{"compound": "OH-covered a-SiO₂ with 4.1 OH sites per nm²", "system": "reaction O-H* + SiHCl3 → O-SiCl3* + H2 (first ligand exchange), lateral cell size 1.45 nm²", "method": "HSE06-D3(BJ)//r2SCAN+rVV10", "remark": "one patch of a glass that a learned potential made", "lowest unoccupied level of the slab (after the step, with any gaseous product gone, relative to vacuum) [eV]": -1.75}
{"compound": "hydrogen-covered (110) surface of silicon", "system": "reaction CH3(g) + H* → CH4(g) (abstraction by a radical) at a surface Si atom, lateral cell size 1.25 nm²", "method": "HSE06-D3(BJ)//r2SCAN+rVV10", "remark": "its k-points omit Γ, so the gap may be too wide", "lowest unoccupied level of the slab (after the step, with any gaseous product gone, relative to vacuum) [eV]": -3.70}
{"compound": "H-terminated Ge(111) (one H per surface Ge atom)", "system": "etch step (*Ge)3GeH + HF(g) + NH3(g) → (*Ge)3GeF + H2(g) + NH3(g) (HF replacing H, with NH3 as the proton's relay), 1.25 nm² slab model", "method": "r2SCAN+rVV10", "remark": "its k-points omit Γ, so the gap may be too wide", "lowest unoccupied level of the slab (after the step, with any gaseous product gone, relative to vacuum) [eV]": -3.51}
{"compound": "hydrogen-terminated Si(001)-2×1 surface", "system": "reaction Si2Cl6(g) + H* → SiCl3* + SiHCl3(g) (exchange with a surface group; the two bonds swap partners) at a surface Ge atom next to Si, lateral cell size 2.36 nm²", "method": "r2SCAN+rVV10", "remark": "its k-points omit Γ, so the gap may be too wide", "lowest unoccupied level of the slab (after the step, with any gaseous product gone, relative to vacuum) [eV]": -3.55}